Q: What does r²SCAN ΔSCF give for an O atom (neighbours Ga at 1.81 Å (which has 4 O), Zn at 1.98 Å (4 O), In at 2.08 Å (5 O)) in amorphous mixed oxide of indium, gallium and zinc in the atomic proportions 1:4:1 (quenched, defect-free, sample ID 4) (remark: not checked against measurements; a learned potential made the glass)?
A: The ΔBE(O 1s) relative to the O mean in the defect-free film is -0.10 eV.

Task: estimate the TASK on r²SCAN geometries result for substitutionally Al-doped w-CdSe (P6_3mc), Al on 6.25% of the Cd sites, 1.1×10²¹ cm⁻³ (periodically repeated neutral impurity, at the pure host's r2SCAN+rVV10 lattice constants, SOC not included) (remark: not checked against measurements).
Answer: free electrons per dopant 1